With r2SCAN+rVV10, we obtain for HfRu(110) (Pm-3m) grown on trinickel phosphide (101) (I-4), lattice match 2 a work of interfacial separation of 4.18 J m-2, a shortest nearest-neighbour distance across the interface of 2.36 Å and a work function of HfRu minus that of Ni3P of -0.394 eV.

With r2SCAN with HSE06 band edges, we obtain for Mg3Ru in contact with amorphous zirconia (remark: a learned potential made the glass; doubtful) a p-type SBH of 4.38 eV.

Calculations on a Ca4Sb2O(001) (I4/mmm)/barium titanate (100) (P4mm) junction with r2SCAN+rVV10 with HSE06 band edges yield a valence band offset (Ca4Sb2O relative to BaTiO3) of 3.69 eV and a conduction band offset (Ca4Sb2O relative to BaTiO3) of 1.77 eV.

Calculations on aluminum antimonide (001) with a titanium overlayer with r2SCAN with HSE06 band edges (remark: this method failed a lab check: a barrier's change between two contacts on one III–V crystal; this method failed a lab check: a barrier's change between two nitrides or other such compounds on Si or Ge) yield an n-type SBH of 0.885 eV and a p-type SBH of 0.686 eV. Experimentally, Ti on AlSb has a Schottky barrier for holes of 0.53 eV (p-type).

With r2SCAN+rVV10, we obtain for F-43m BAs(110) on P-4m2 AlInP2(112) [zincblende (110)] a work of interfacial separation of 1.56 J m-2, a shortest nearest-neighbour distance across the interface of 1.94 Å and an interface dipole Δ of 0.581 eV.

With r2SCAN+rVV10, we obtain for silver(001) deposited on C-ended ditungsten carbide (110) a work of separation (WoS) of 1.97 J m-2, a work of adhesion (limited to the metal's work of cohesion) of 1.97 J m-2, a Young's contact angle of 58.7 deg and an interface distance d_int of 2.00 Å.

With r2SCAN+rVV10, we obtain for CoPt(101) (P4/mmm) grown on sodium telluride (111) (Fm-3m) a shortest nearest-neighbour distance across the interface of 2.83 Å and an interface dipole Δ of 3.28 eV.

Calculations on zirconium disilicide (010) (Cmcm) grown on sodium bromide (100) (Fm-3m) with r2SCAN+rVV10 yield a shortest nearest-neighbour distance across the interface of 3.07 Å.

With r2SCAN+rVV10, we obtain for nickel(111) (Fm-3m) grown on AgScO2(0001) (R-3m) (remark: this method failed a lab check: work of separation) a work of interfacial separation of 1.94 J m-2.

With r2SCAN with HSE06 band edges, we obtain for Y on amorphous HfO2 (remark: a learned potential made the glass; doubtful) a p-type SBH of 4.56 eV.

Calculations on zirconium diboride (11-20) (P6/mmm) grown on barium titanate (100) (P4mm) with r2SCAN+rVV10 yield a shortest nearest-neighbour distance across the interface of 1.46 Å and an interface dipole Δ of -0.301 eV.

Calculations on the (015) Mn4FeCo3 surface [Immm, #71] with DFT-r2SCAN yield an E_vac − EF of 3.82 eV.

Calculations on the (110) Li2AlF5 surface [Cmcm, #63] with DFT-r2SCAN yield an E_surf of 0.45 J m-2.

With r2SCAN+rVV10, we obtain for tungsten(100) (Pm-3n) grown on lutetium titanate (100) (Fd-3m) (remark: this method failed a lab check: work of separation) a work of interfacial separation of 2.04 J m-2.

Calculations on the Ta4AlC3(0001) (P63/mmc)/AlGaAs2(112) (P-4m2) [zincblende (110)] contact with r2SCAN+rVV10 with HSE06 band edges (remark: this method failed a lab check: a barrier's change between two metals on one substrate) yield an n-type SBH of 0.493 eV and a p-type SBH of 1.26 eV.

With r2SCAN+rVV10 with HSE06 band edges, we obtain for a zinc telluride (100) (F-43m)/copper indium telluride (001) (I-42d) junction, lattice match 2 a valence band offset (ZnTe relative to CuInTe2) of -0.449 eV and a conduction band offset (ZnTe relative to CuInTe2) of 0.754 eV.

With r2SCAN+rVV10, we obtain for vanadium phosphide (10-10) (P63/mmc) grown on ruthenium(10-11) (P63/mmc), lattice match 3 a work of interfacial separation of 4.35 J m-2, a shortest nearest-neighbour distance across the interface of 2.17 Å and a work function of VP minus that of Ru of -0.114 eV.

With DFT-r2SCAN, we obtain for Ag-doped Cu at 800 K a GB segregation free energy of -0.351 eV, a segregation energy at the most favorable site of -0.613 eV and a volume misfit of the solute atom of 6.21 Å^3.

With r2SCAN+rVV10, we obtain for Cmcm ScGe(010) on F-43m AlSb(100) a shortest nearest-neighbour distance across the interface of 2.66 Å and an interface dipole Δ of -1.55 eV.

Calculations on lithium(110) (Im-3m) grown on ZrRh3(110) (Pm-3m), lattice match 2 with r2SCAN+rVV10 yield a work of interfacial separation of 2.77 J m-2, a shortest nearest-neighbour distance across the interface of 2.45 Å and a work function of Li minus that of ZrRh3 of -1.10 eV.

Calculations on Er2OsAl3 [P63/mmc, #194] with DFT-r2SCAN yield a cell volume per atom of 18.6 Å^3/atom.

With r2SCAN+rVV10, we obtain for iron diphosphide (101) (Pnnm) grown on lanthanum oxybromide (001) (P4/nmm) a work of interfacial separation of 0.452 J m-2, a shortest nearest-neighbour distance across the interface of 2.54 Å and an interface dipole Δ of 0.681 eV.

Calculations on MoSSe on InSe with r2SCAN+rVV10 with HSE06 band edges (remark: this method failed a lab check: barrier for holes) yield a valence band offset (InSe relative to MoSSe) of -0.857 eV.

Calculations on a hafnium diselenide/In2Se3-oct heterobilayer with r2SCAN+rVV10 with HSE06 band edges (remark: this method failed a lab check: barrier for holes) yield a valence band offset (In2Se3-oct relative to HfSe2) of -0.972 eV.